Calculated properties

Within DFT (PBEsol), NaScAs2O7 [C2] is found to have an enthalpy of formation of -1.99 eV per atom. trigonal Hf3SSe5 [P31m, No. 157] was studied in PET-OMAD-S+D3(BJ) (machine-learned potential), where its enthalpy of formation equals -1.37 eV per atom. Within DFT (r2SCAN), cubic antiperovskite FLi3Se is found to have an enthalpy of formation of -2.10 eV per atom. Within PET-MAD-S 1.6 (machine-learned potential), Cu6InGa [P-6m2] is found to have an enthalpy of formation of -0.05 eV per atom. orthorhombic BaPt3O6 (barium platinum oxide) [Cmmm, No. 65] was studied in DFT (LDA) (remark: doubtful: it includes the strain energy of another functional's geometry), where its enthalpy of formation equals -1.22 eV per atom. Within BEEF-vdW, tetragonal YPt3P (yttrium platinum phosphide) [I4mm, No. 107] is found to have an enthalpy of formation of -0.96 eV per atom. Within MS1, cubic MgLaYAl intermetallic [F-43m, No. 216] is found to have an enthalpy of formation of -0.30 eV per atom. Within DFT (PBEsol), MgPd2Al [Fm-3m] is found to have an enthalpy of formation of -0.83 eV per atom. half-Heusler RuSbTa was studied in DFT (r2SCAN), where its enthalpy of formation equals -0.46 eV per atom. Within DFT (PBEsol), A15 PdV3 [Pm-3n, No. 223] is found to have an enthalpy of formation of -0.16 eV per atom. Ru2RhAl3 [Cmmm] was studied in OFR2, where its enthalpy of formation equals -0.81 eV per atom. Within DFT (LDA), monoclinic PbCdSn2Se4 (lead cadmium tin selenide) [C2/m, No. 12] (remark: doubtful: it includes the strain energy of another functional's geometry) is found to have an enthalpy of formation of -0.43 eV per atom.